{"formula": "C24F16N2", "sg": "P21/c", "xc": "r2SCAN+D3(BJ)", "density [g/cm^3]": 2.090, "mean NN distance [Å]": 1.335, "a-axis length [Å]": 17.16, "b-axis lattice constant [Å]": 6.994, "unit-cell parameter c [Å]": 8.217, "conventional unit cell angle β [degrees]": 92.32}
{"formula": "Fe7Ni", "sg": "Fm-3m", "xc": "r2SCAN", "remark": "not the ground state", "density [g/cm^3]": 7.842, "mean NN distance [Å]": 2.563, "a-axis length [Å]": 7.248, "average Ni-site bond length (12 nearest neighbors) [Å]": 2.563}
{"formula": "Al5Cd", "sg": "Pmma", "xc": "r2SCAN", "density [g/cm^3]": 3.924, "mean NN distance [Å]": 2.795, "a-axis length [Å]": 9.197, "b-axis lattice constant [Å]": 2.870, "unit-cell parameter c [Å]": 7.930, "average Cd-site bond length (11 nearest neighbors) [Å]": 2.897}
{"formula": "AuAlSnSe4", "sg": "I-4", "xc": "HSE06", "density [g/cm^3]": 5.822, "mean NN distance [Å]": 2.457, "a-axis length [Å]": 5.822, "unit-cell parameter c [Å]": 11.09, "average Au-site bond length (4 nearest neighbors) [Å]": 2.621}
{"formula": "Sn5Se7", "sg": "P-3m1", "xc": "r2SCAN+rVV10", "density [g/cm^3]": 6.052, "mean NN distance [Å]": 2.795, "a-axis length [Å]": 4.038, "unit-cell parameter c [Å]": 22.27, "mean radius of the first coordination shell around the selenium site [Å]": 2.870}
{"formula": "Hf2MnPt9", "sg": "P4/mmm", "case": "AFM, alternating (110) planes", "xc": "PBEsol", "density [g/cm^3]": 19.45, "mean NN distance [Å]": 2.776}
{"formula": "Tl2HfCl4Br2", "sg": "C2/m", "xc": "HSE06", "density [g/cm^3]": 5.116, "mean NN distance [Å]": 2.685, "a-axis length [Å]": 13.16, "b-axis lattice constant [Å]": 7.211, "unit-cell parameter c [Å]": 7.505, "conventional unit cell angle β [degrees]": 125.9}
{"formula": "Ni2CuIn4", "sg": "R-3m", "xc": "r2SCAN", "density [g/cm^3]": 8.097, "mean NN distance [Å]": 2.554, "a-axis length [Å]": 4.194, "unit-cell parameter c [Å]": 25.85, "average Cu-site bond length (8 nearest neighbors) [Å]": 2.677}
{"formula": "tin diselenide", "sg": "P21/c", "xc": "HSE06+D3", "density [g/cm^3]": 4.570, "mean NN distance [Å]": 2.539, "a-axis length [Å]": 6.566, "b-axis lattice constant [Å]": 18.62, "unit-cell parameter c [Å]": 6.703, "conventional unit cell angle β [degrees]": 101.0, "experimental value": "SnSe2 (trigonal, P-3m1): density = 6.01 g/cm³"}
{"formula": "Au2AlGaSe4", "sg": "I-4", "xc": "HSE06", "density [g/cm^3]": 6.860, "mean NN distance [Å]": 2.462, "a-axis length [Å]": 5.902, "unit-cell parameter c [Å]": 11.21, "average Au-site bond length (4 nearest neighbors) [Å]": 2.615}
{"formula": "AgAuSiSSe2", "sg": "P21", "xc": "HSE06", "remark": "doubtful: the cells may differ in a second way, such as a distortion that only some of them made, so their differences needn't come from the stated change", "density [g/cm^3]": 5.092}
{"formula": "Sn2Pb3Si3", "sg": "Amm2", "xc": "r2SCAN", "density [g/cm^3]": 6.270, "mean NN distance [Å]": 2.681, "a-axis length [Å]": 4.377, "b-axis lattice constant [Å]": 8.950, "unit-cell parameter c [Å]": 12.76, "average Pb-site bond length (4 nearest neighbors) [Å]": 2.805}
{"formula": "PbGeSi4N8", "sg": "Pm", "xc": "r2SCAN", "density [g/cm^3]": 5.095, "mean NN distance [Å]": 1.769, "a-axis length [Å]": 7.794, "b-axis lattice constant [Å]": 3.025, "unit-cell parameter c [Å]": 7.979, "conventional unit cell angle β [degrees]": 119.1}
{"formula": "Ga2Se2Te", "sg": "R3m", "xc": "r2SCAN+rVV10", "density [g/cm^3]": 5.989, "mean NN distance [Å]": 2.620, "a-axis length [Å]": 3.766, "unit-cell parameter c [Å]": 28.78, "average Ga-site bond length (6 nearest neighbors) [Å]": 2.686}
{"formula": "SrMg2Ta2O8", "sg": "R3m", "xc": "HSE06", "density [g/cm^3]": 5.722, "mean NN distance [Å]": 1.905, "a-axis length [Å]": 5.964, "unit-cell parameter c [Å]": 17.70, "average Ta-site bond length (4 nearest neighbors) [Å]": 1.855}
{"formula": "CdSnZn2Te4", "sg": "Ama2", "xc": "PBEsol", "density [g/cm^3]": 5.514, "mean NN distance [Å]": 2.704, "a-axis length [Å]": 9.235, "b-axis lattice constant [Å]": 8.966, "unit-cell parameter c [Å]": 12.69}
{"formula": "Hf3TiO8", "sg": "Pm-3m", "xc": "r2SCAN+D3(BJ)", "density [g/cm^3]": 9.616, "mean NN distance [Å]": 2.134, "a-axis length [Å]": 4.971, "average O-site bond length (3 nearest neighbors) [Å]": 2.149}
{"formula": "Pb2STe", "sg": "C2/m", "xc": "HSE06", "density [g/cm^3]": 7.859, "mean NN distance [Å]": 3.069, "a-axis length [Å]": 7.635, "b-axis lattice constant [Å]": 4.409, "unit-cell parameter c [Å]": 7.642, "conventional unit cell angle β [degrees]": 109.5}
{"formula": "LaMgGa", "sg": "P63/mmc", "xc": "r2SCAN", "density [g/cm^3]": 4.967, "mean NN distance [Å]": 2.971, "a-axis length [Å]": 4.783, "unit-cell parameter c [Å]": 7.861, "average Mg-site bond length (3 nearest neighbors) [Å]": 2.761}
{"formula": "C4Cl3CoO4Ge", "sg": "R3", "xc": "r2SCAN+D3(BJ)", "density [g/cm^3]": 2.340, "mean NN distance [Å]": 1.501, "a-axis length [Å]": 9.843, "unit-cell parameter c [Å]": 8.879, "average Ge-site bond length (4 nearest neighbors) [Å]": 2.201}
{"formula": "KMg4PAs2", "sg": "P4/mmm", "xc": "PBEsol", "density [g/cm^3]": 2.708, "mean NN distance [Å]": 2.755, "a-axis length [Å]": 4.379, "unit-cell parameter c [Å]": 10.14, "average K-site bond length (20 nearest neighbors) [Å]": 3.992}
{"formula": "Pd2Co3Ni2", "sg": "R3m", "xc": "r2SCAN", "density [g/cm^3]": 9.953, "mean NN distance [Å]": 2.495, "a-axis length [Å]": 2.584, "unit-cell parameter c [Å]": 43.87, "average Pd-site bond length (12 nearest neighbors) [Å]": 2.616}
{"formula": "C7H8P4Te", "sg": "P21", "xc": "r2SCAN+D3(BJ)", "density [g/cm^3]": 2.176, "mean NN distance [Å]": 1.317, "a-axis length [Å]": 4.863, "b-axis lattice constant [Å]": 6.967, "unit-cell parameter c [Å]": 15.52, "conventional unit cell angle β [degrees]": 94.33}
{"formula": "BaSn", "sg": "P4/mmm", "xc": "r2SCAN", "density [g/cm^3]": 5.823, "mean NN distance [Å]": 3.686, "a-axis length [Å]": 3.809, "unit-cell parameter c [Å]": 5.033, "minimum nearest-neighbour distance for Sn [Å]": 3.686}
{"formula": "CsScCdF6", "sg": "P312", "xc": "r2SCAN", "density [g/cm^3]": 3.648, "mean NN distance [Å]": 2.166, "a-axis length [Å]": 5.837, "unit-cell parameter c [Å]": 6.236, "average Cd-site bond length (6 nearest neighbors) [Å]": 2.245}
{"formula": "Ba4Ge", "sg": "I4/m", "xc": "r2SCAN", "density [g/cm^3]": 4.016, "mean NN distance [Å]": 3.393, "a-axis length [Å]": 10.90, "unit-cell parameter c [Å]": 4.328, "average Ge-site bond length (8 nearest neighbors) [Å]": 3.393}
{"formula": "In3SiSn4", "sg": "Cmmm", "xc": "r2SCAN", "density [g/cm^3]": 6.832, "mean NN distance [Å]": 3.175, "a-axis length [Å]": 4.798, "b-axis lattice constant [Å]": 4.908, "unit-cell parameter c [Å]": 17.49, "average Si-site bond length (12 nearest neighbors) [Å]": 3.111}
{"formula": "Rb2Sc2Bi2S", "sg": "I4/mmm", "xc": "r2SCAN", "density [g/cm^3]": 5.049, "mean NN distance [Å]": 2.940, "a-axis length [Å]": 4.989, "unit-cell parameter c [Å]": 18.79, "average S-site bond length (4 nearest neighbors) [Å]": 2.494}
{"formula": "KAgO2", "sg": "Cmcm", "xc": "HSE06", "density [g/cm^3]": 3.853, "mean NN distance [Å]": 2.158, "a-axis length [Å]": 4.318, "b-axis lattice constant [Å]": 12.14, "unit-cell parameter c [Å]": 5.884, "minimum nearest-neighbour distance for Ag [Å]": 1.982}
{"formula": "Ce2Pd4CuGa3", "sg": "P-4m2", "xc": "PBEsol", "density [g/cm^3]": 9.018, "mean NN distance [Å]": 2.612, "a-axis length [Å]": 4.047, "unit-cell parameter c [Å]": 11.00, "average Ce-site bond length (16 nearest neighbors) [Å]": 3.269}
{"formula": "Ba4TeSI2", "sg": "P-1", "xc": "r2SCAN", "density [g/cm^3]": 4.974, "mean NN distance [Å]": 3.316, "a-axis length [Å]": 9.598, "b-axis lattice constant [Å]": 9.635, "unit-cell parameter c [Å]": 9.731}
{"formula": "hcp In", "sg": "P63/mmc", "xc": "r2SCAN", "density [g/cm^3]": 7.184, "mean NN distance [Å]": 3.319, "a-axis length [Å]": 3.378, "unit-cell parameter c [Å]": 5.371, "minimum nearest-neighbour distance for In [Å]": 3.319, "experimental value": "In (tetragonal, I4/mmm): density = 7.29 g/cm³ (calculated from X-ray cell)"}